Relaxed structures from a DFT study of Co at the coincidence interface of Ir(111) with O-terminated α-quartz SiO2(0001)

They can include metastable forms and reference structures, such as a clean host or a free molecule. Learned potentials proposed many of the starting structures, and made any amorphous part.

A periodic cell (CoIr78O48Si20, net moment 2.9 μB), relaxed in r2SCAN with the first 25 atoms held:
147
Lattice="9.5154 2.3545 0 -6.7967 7.0634 0 0.8996 0.0481 23.8872" pbc="T T T"
Ir -0.681 1.996 0.01
Ir 1.991 2.03 0.013
Ir 4.711 2.02 0.024
Ir 7.373 2.006 0.012
Ir -2.09 4.313 0.049
Ir -0.788 6.667 0.036
Ir 4.712 6.738 0.035
Ir 0.621 4.396 0.058
Si 3.661 5.939 20.969
Si 1.976 1.242 21.064
Si 6.921 3.018 21.11
Si -1.114 5.531 21.125
O 3.867 4.544 21.793
O -5.101 6.904 21.824
O 6.925 4.425 21.892
O 2.847 6.952 21.947
O -1.066 4.178 21.991
O 1.692 2.418 22.22
O -1.355 6.789 22.16
O 6.952 1.861 22.285
Ir 4.201 4.455 23.779
Ir -5.232 6.776 23.821
Ir 6.935 4.45 23.862
Ir -2.529 6.747 23.866
Ir 2.864 6.812 23.873
Ir 3.328 1.258 2.138
Ir 4.678 3.616 2.116
Ir 7.415 3.612 2.118
Ir -4.822 5.972 2.138
Ir 0.617 5.974 2.125
Ir 1.979 8.325 2.115
Ir 0.618 1.238 2.193
Ir -0.742 3.592 2.201
Ir 1.996 3.611 2.182
Ir -2.115 5.937 2.208
Ir 6.033 5.945 2.174
Ir 3.321 5.962 2.157
Ir -0.749 8.309 2.227
Ir 1.954 0.455 4.373
Ir -2.122 2.813 4.363
Ir 0.609 2.814 4.401
Ir 3.321 2.81 4.372
Ir 6.037 2.813 4.383
Ir 8.759 2.817 4.367
Ir -3.479 5.181 4.39
Ir -0.759 5.163 4.381
Ir 1.966 5.172 4.382
Ir 4.671 5.163 4.386
Ir -2.114 7.527 4.409
Ir 0.605 7.52 4.374
Ir 3.317 7.517 4.394
Ir -0.77 2.039 6.622
Ir 1.953 2.039 6.623
Ir 4.668 2.042 6.612
Ir 7.387 2.04 6.612
Ir -2.125 4.386 6.608
Ir 0.598 4.394 6.605
Ir 3.31 4.388 6.619
Ir 6.02 4.391 6.581
Ir -6.209 6.743 6.591
Ir -3.48 6.749 6.62
Ir 1.947 6.737 6.612
Ir 4.668 6.741 6.613
Ir -0.759 6.759 6.602
Ir 0.58 1.265 8.788
Ir -0.799 3.604 8.83
Ir 4.647 3.594 8.809
Ir 7.392 3.607 8.815
Ir -4.864 5.976 8.764
Ir -2.142 5.976 8.834
Ir 0.579 5.956 8.828
Ir 6.022 5.977 8.781
Ir 1.93 8.291 8.82
Ir 3.287 1.248 8.88
Ir 1.925 3.599 8.882
Ir 3.304 5.93 8.865
Ir -0.783 8.295 8.853
Ir 6.036 2.82 10.934
Ir -0.819 5.182 10.949
Ir 3.315 7.518 10.937
Ir 1.876 0.517 10.964
Ir 0.482 2.844 11.037
Ir 3.333 2.831 11.038
Ir 8.716 2.817 10.951
Ir -2.2 2.877 11.008
Ir -3.54 5.249 10.953
Ir 1.942 5.19 11.006
Ir 4.701 5.176 10.98
Ir 0.572 7.534 11.038
Ir -2.13 7.54 11.053
O 9.825 2.492 12.685
O 6.096 5.227 12.787
O -4.476 5.287 12.784
O 2.009 5.237 13.044
O -0.122 2.732 13.084
O 3.409 2.831 13.113
O -2.124 7.574 13.051
O 0.676 7.564 13.051
Co 1.646 3.438 13.582
Si -0.042 1.256 13.799
Si 5.658 6.494 13.757
Si 4.453 1.848 13.908
Si 1.103 6.298 13.911
O 5.764 2.729 14.271
O -0.075 5.311 14.471
O 1.318 1.593 14.65
O -2.661 4.828 14.598
O 8.304 3.147 14.777
O 4.549 5.923 14.782
O 2.037 6.702 15.166
O 3.794 1.447 15.347
Si 6.848 2.895 15.454
Si -1.336 5.098 15.468
Si 3.328 5.978 15.82
Si 2.306 1.169 15.87
O -4.794 6.709 16.247
O 2.946 4.459 16.278
O 6.806 1.569 16.365
O -1.124 3.764 16.361
O 6.576 4.184 16.402
O -1.394 6.372 16.461
O 1.935 2.155 17.081
O 3.685 6.849 17.119
Si 7.441 5.214 17.317
Si -0.625 7.506 17.337
Si 4.046 8.354 17.544
Si 2.469 3.597 17.587
O 2.767 9.192 18.032
O 0.634 6.884 18.143
O 6.405 6.104 18.173
O -1.095 2.095 18.32
O 1.252 4.356 18.32
O -1.73 8.125 18.341
O 3.704 3.316 18.575
O -4.391 5.972 18.73
Si 9.187 3.284 19.101
Si 1.236 5.761 19.137
Si 4.451 2.133 19.391
Si -3.518 4.77 19.363
O 2.768 5.965 19.608
O 0.978 1.522 19.826
O -2.199 5.466 19.952
O 8.222 2.679 20.227
O 5.649 2.848 20.166
O 3.467 1.408 20.448
O 0.332 5.728 20.453
O 5.149 6.418 20.526

A slab (CoIr78O48Si20, net moment 2.9 μB), relaxed in r2SCAN with the first 25 atoms held:
147
Lattice="9.5154 2.3545 0 -6.7967 7.0634 0 0 0 35.48" pbc="T T F"
Si 3.661 5.939 15.06
Si 1.976 1.242 15.155
Si 6.921 3.018 15.202
Si -1.114 5.531 15.216
O 3.867 4.544 15.885
O -5.101 6.904 15.916
O 6.925 4.425 15.984
O 2.847 6.952 16.038
O -1.066 4.178 16.082
O 1.692 2.418 16.311
O -1.355 6.789 16.251
O 6.952 1.861 16.377
Ir 4.201 4.455 17.87
Ir -5.232 6.776 17.913
Ir 0.219 2.044 17.989
Ir 2.89 2.078 17.992
Ir 5.61 2.068 18.002
Ir 8.272 2.054 17.991
Ir -3.903 4.432 18.013
Ir -1.19 4.361 18.028
Ir 1.52 4.444 18.036
Ir 6.935 4.45 17.953
Ir -2.529 6.747 17.958
Ir 0.112 6.715 18.015
Ir 2.864 6.812 17.964
O -1.038 1.639 6.5
O 3.725 2.919 6.503
O -4.231 4.866 6.529
O 0.688 6.329 6.504
O -1.4 2.833 7.516
O -4.853 6.014 7.462
O 0.129 7.453 7.51
O 3.141 3.935 7.608
Si -0.589 1.528 8.052
Si 4.138 2.727 8.056
Si -3.88 4.884 8.11
Si 0.965 6.182 8.091
O 0.94 1.609 8.491
O 5.605 3.06 8.58
O -2.446 5.329 8.647
O 2.395 6.427 8.743
O 3.524 1.543 8.96
O 0.175 5.12 9.007
O 8.182 2.907 9.088
O 4.989 6.16 9.127
Si 2.058 1.341 9.617
Si 6.703 2.781 9.726
Si -1.276 5.021 9.711
Si 3.526 6.045 9.822
O -4.832 6.916 10.246
O -1.456 3.532 10.307
O -0.258 8.36 10.316
O 3.299 4.566 10.437
O 1.865 2.394 10.827
O 6.532 3.852 10.932
O -1.365 6.073 10.934
O 3.447 7.107 11.034
Si -2.211 2.788 11.529
Si -5.53 6.186 11.522
Si -0.684 7.406 11.543
Si 2.509 3.679 11.554
O -6.775 7.066 12.049
O 1.282 4.502 12.216
O -3.248 3.762 12.278
O 0.669 7.041 12.353
O -1.778 8.106 12.487
O -1.097 2.33 12.596
O 3.567 3.22 12.68
O -4.463 6.012 12.727
Si -0.342 1.058 13.213
Si 1.255 5.794 13.2
Si -3.583 4.847 13.436
Si 4.417 2.132 13.512
O 2.784 5.936 13.696
O 1.009 1.569 13.916
O -2.246 5.496 14.062
O 8.233 2.719 14.317
O 5.638 2.867 14.253
O 0.323 5.648 14.499
O 3.489 1.397 14.611
O 5.119 6.503 14.637
Ir -1.187 1.298 20.097
Ir 4.24 1.304 20.116
Ir 5.588 3.659 20.107
Ir -3.912 6.014 20.118
Ir 1.524 6.014 20.11
Ir 4.231 6.01 20.134
Ir 2.892 8.371 20.095
Ir 1.533 1.28 20.175
Ir -2.567 3.631 20.155
Ir 0.164 3.637 20.184
Ir 2.902 3.655 20.164
Ir -1.208 5.979 20.192
Ir 0.159 8.353 20.213
Ir 0.164 0.498 22.353
Ir -1.202 2.847 22.352
Ir 6.959 2.848 22.382
Ir 1.53 2.851 22.382
Ir 4.24 2.851 22.355
Ir -2.561 5.213 22.377
Ir 0.165 5.202 22.367
Ir 2.89 5.208 22.365
Ir 5.594 5.198 22.375
Ir -3.921 7.556 22.36
Ir -1.191 7.564 22.393
Ir 1.527 7.556 22.356
Ir 4.239 7.553 22.382
Ir 0.166 2.065 24.596
Ir 2.885 2.063 24.605
Ir 5.6 2.068 24.606
Ir 8.319 2.072 24.598
Ir -3.913 4.423 24.6
Ir -1.203 4.419 24.598
Ir 1.52 4.421 24.599
Ir 4.244 4.421 24.603
Ir 6.966 4.424 24.59
Ir -5.275 6.767 24.588
Ir -2.556 6.768 24.598
Ir 0.161 6.779 24.593
Ir 2.882 6.775 24.594
Ir -1.196 1.284 26.799
Ir 1.529 1.29 26.809
Ir 4.239 1.288 26.801
Ir -2.565 3.636 26.808
Ir 0.174 3.635 26.804
Ir 2.881 3.636 26.823
Ir 5.591 3.638 26.806
Ir -3.919 5.999 26.816
Ir -1.185 5.988 26.811
Ir 1.528 5.987 26.794
Ir 4.234 5.983 26.821
Ir 0.165 8.347 26.819
Ir 2.882 8.348 26.796
Ir 0.16 0.492 28.973
Ir -1.201 2.849 28.973
Ir 1.466 2.817 29.018
Ir 4.306 2.822 29.011
Ir 6.968 2.859 28.979
Ir -2.553 5.213 28.977
Ir 0.153 5.205 28.975
Ir 5.615 5.216 28.981
Ir 2.875 5.276 29.015
Ir -3.906 7.55 28.979
Ir -1.194 7.551 28.978
Ir 1.524 7.569 28.975
Ir 4.243 7.566 28.98
Co 2.885 3.642 30.817
